Computed values

DFT-r2SCAN run on CaPdCoAs2 (space group P-4m2) finished: density of states N(E) averaged over approximately E_F ± 0.4 eV = 0.463 states/eV per atom, maximum site-projected spin moment = 1.639 Bohr magnetons
PW91 run on NiAsO3 (space group R3c) (remark: not the ground state) finished: density of states N(E) averaged over approximately E_F ± 0.4 eV = 0.307 states/eV per atom, spin polarization P close to the Fermi level = -8.34 %, maximum site-projected spin moment = 1.496 Bohr magnetons
DFT (LDA) run on SnWS4 (space group P-3m1), same cell size and shape as WReS4 finished: density of states N(E) averaged over approximately E_F ± 0.4 eV = 0.260 states/eV per atom
DFT-PBE run on Hf6CN5 (space group C2/m), uniaxial strain ∥ [100]: +1.6% finished: density of states N(E) averaged over approximately E_F ± 0.4 eV = 0.266 states/eV per atom, energy relative to the unstrained structure = 4.322 meV atom⁻¹, uniaxial stress (+ tensile, − compressive) = 7.212 GPa
DFT-PBEsol run on Si3C2Ge (space group P63mc) finished: density of states N(E) averaged over approximately E_F ± 0.4 eV = 0.252 states/eV per atom
DFT-PBEsol run on MnNb4C2S4 (space group P2/m), uniaxial strain ∥ [100]: +2% finished: density of states N(E) averaged over approximately E_F ± 0.4 eV = 0.451 states/eV per atom, spin polarization P close to the Fermi level = -13.54 %, maximum site-projected spin moment = 1.638 Bohr magnetons, energy relative to the unstrained structure = 3.972 meV atom⁻¹, uniaxial stress (+ tensile, − compressive) = 4.784 GPa
DFT-PBEsol run on Ru6ZrSi6 (space group P6/mmm), same cell size and shape as ZrCo6Si6 finished: density of states N(E) averaged over approximately E_F ± 0.4 eV = 0.737 states/eV per atom
PBE+D3(BJ) run on MoTaSe4 (space group Pmmn), under biaxial strain of +3% in the (010) plane (remark: doubtful) finished: density of states N(E) averaged over approximately E_F ± 0.4 eV = 0.472 states/eV per atom
DFT-PBE run on L10 PtNi (space group P4/mmm), spin-paired calculation (remark: doubtful) finished: density of states N(E) averaged over approximately E_F ± 0.4 eV = 1.703 states/eV per atom
DFT-PBE run on B3V3N8 (space group P-6) (remark: doubtful) finished: density of states N(E) averaged over approximately E_F ± 0.4 eV = 0.173 states/eV per atom
DFT-PBE run on Nb8C5 (space group R-3m) finished: density of states N(E) averaged over approximately E_F ± 0.4 eV = 0.485 states/eV per atom
BLYP run on RuGe2 (space group Cmce), +2% biaxial strain in (001), no Poisson relaxation finished: density of states N(E) averaged over approximately E_F ± 0.4 eV = 0.732 states/eV per atom, energy relative to the unstrained structure = 10.17 meV atom⁻¹, ⟨σ_∥⟩ (tension positive) = 4.261 GPa
DFT-PBE run on CdCu5O6 (space group P3m1), at 8 GPa finished: density of states N(E) averaged over approximately E_F ± 0.4 eV = 0.943 states/eV per atom, spin polarization P close to the Fermi level = -6.21 %, maximum site-projected spin moment = 0.276 Bohr magnetons
optB88-vdW run on Nb3WO8 (space group Cmmm) finished: density of states N(E) averaged over approximately E_F ± 0.4 eV = 0.451 states/eV per atom
WC+SOC run on antimony (space group P4/mmm) finished: density of states N(E) averaged over approximately E_F ± 0.4 eV = 0.507 states/eV per atom
DFT-PBEsol run on GeSnSe4 (space group Imma), on the lattice of TiSnSe4 finished: density of states N(E) averaged over approximately E_F ± 0.4 eV = 0.330 states/eV per atom
DFT-PBEsol run on Al4Ti8CN3 (space group P-3m1), under biaxial strain of -1% in the (0001) plane finished: density of states N(E) averaged over approximately E_F ± 0.4 eV = 0.436 states/eV per atom, energy relative to the unstrained structure = 2.703 meV atom⁻¹, ⟨σ_∥⟩ (tension positive) = -3.481 GPa
BLYP run on Bi2ZnAlCu12 (space group P-6m2), uniaxial strain ∥ [11-20]: -0.8% finished: density of states N(E) averaged over approximately E_F ± 0.4 eV = 0.303 states/eV per atom
DFT-PBE run on Al5Cu (space group R-3c), same cell size and shape as MoAl5 finished: density of states N(E) averaged over approximately E_F ± 0.4 eV = 0.415 states/eV per atom
DFT-r2SCAN run on Mo3ZrTe8 (space group Pm), uniaxial strain ∥ [001]: -1.2% finished: density of states N(E) averaged over approximately E_F ± 0.4 eV = 0.472 states/eV per atom
GFN1-xTB (tight binding) run on W3NbS8 (space group Pmm2), +1% biaxial strain in (010), no Poisson relaxation finished: density of states N(E) averaged over approximately E_F ± 0.4 eV = 0.316 states/eV per atom, energy relative to the unstrained structure = 2.423 meV atom⁻¹, ⟨σ_∥⟩ (tension positive) = 2.030 GPa
LDA (VWN) run on Al2Cu9W (space group P-3m1), pressure: 2.5 GPa finished: density of states N(E) averaged over approximately E_F ± 0.4 eV = 0.323 states/eV per atom
DFT-PBE run on NbTa2TiO8 (space group C2/m) finished: density of states N(E) averaged over approximately E_F ± 0.4 eV = 0.552 states/eV per atom
PBE+D3(BJ) run on V3ReS6Se2 (space group P3m1), on the lattice of Mo3ReS6Se2 finished: density of states N(E) averaged over approximately E_F ± 0.4 eV = 0.608 states/eV per atom, spin polarization P close to the Fermi level = -8.12 %, maximum site-projected spin moment = 0.751 Bohr magnetons
DFT-r2SCAN run on Ir6ScBaSi4 (space group P6/mmm), pressure: 12 GPa (remark: doubtful) finished: density of states N(E) averaged over approximately E_F ± 0.4 eV = 0.303 states/eV per atom
DFT-PBEsol run on IrRu6 (space group P-3m1), under biaxial strain of -0.8% in the (10-10) plane finished: density of states N(E) averaged over approximately E_F ± 0.4 eV = 0.809 states/eV per atom, energy relative to the unstrained structure = 4.043 meV atom⁻¹, ⟨σ_∥⟩ (tension positive) = -6.028 GPa
r2SCAN+rVV10 run on TiMo3Te8 (space group P-6m2) finished: density of states N(E) averaged over approximately E_F ± 0.4 eV = 0.218 states/eV per atom
DFT-PBEsol run on TiZr4HfN6 (space group Cm) finished: density of states N(E) averaged over approximately E_F ± 0.4 eV = 0.296 states/eV per atom
DFT-PBE run on Bi2Pd3Se2 (space group C2/m), under biaxial strain of +2% in the (100) plane finished: density of states N(E) averaged over approximately E_F ± 0.4 eV = 0.355 states/eV per atom, energy relative to the unstrained structure = 3.138 meV atom⁻¹, ⟨σ_∥⟩ (tension positive) = 1.261 GPa
DFT-PBEsol run on PbHgPt10Si2 (space group Pmmm), under biaxial strain of -1% in the (100) plane finished: density of states N(E) averaged over approximately E_F ± 0.4 eV = 0.442 states/eV per atom, energy relative to the unstrained structure = 2.331 meV atom⁻¹, ⟨σ_∥⟩ (tension positive) = -2.265 GPa
DFT-PBEsol run on Ta3Ti3C4Si2 (space group P3m1) finished: density of states N(E) averaged over approximately E_F ± 0.4 eV = 0.368 states/eV per atom
DFT-PBEsol run on Al3RuTi2 (space group I-4m2), under biaxial strain of -1.2% in the (001) plane finished: density of states N(E) averaged over approximately E_F ± 0.4 eV = 0.541 states/eV per atom, energy relative to the unstrained structure = 2.714 meV atom⁻¹, ⟨σ_∥⟩ (tension positive) = -2.426 GPa